Simulation summary

r2SCAN meta-GGA predicts that an O atom (bonded to 2 Ga and 1 Zn; 3.21 Å from the defect) at an O vacancy (charge 0; the missing O was bonded to 1 In and 2 Ga; nearest metals Ga at 1.5 Å, In at 1.7 Å, Ga at 2.5 Å, Zn at 3.3 Å and In at 3.4 Å) in amorphous InGaZnO4 of low density (5.53 g/cm³) (remark: not checked against measurements; a learned potential made the glass; with the core hole its sign may differ) has an initial-state O 1s binding-energy shift (relative to its element's mean in the defect-free film) of 0.30 eV and an initial-state O 1s binding-energy shift (relative to the same atom without the defect) of 0.15 eV.